DFT results

HSE06+D3 gives VRhS4 (space group Pnma, no. 62) (remark: the magnetic order is undecided) a highest magnetic moment on any atom of 1.68 μB, a saturation magnetisation μ_0M_s of 0.24 T and an energy of the lowest non-ferromagnetic order relative to the ferromagnetic state of 1 meV per magnetic atom. r2SCAN+rVV10 gives MgCoCuZn2As3 (space group P1) (remark: the magnetic order is undecided) a highest magnetic moment on any atom of 0.57 μB, a saturation magnetisation μ_0M_s of 0.01 T, an absolute value of the spin polarization at E_F of 7 % and an energy of the lowest non-ferromagnetic order relative to the ferromagnetic state of 0.0 meV per magnetic atom.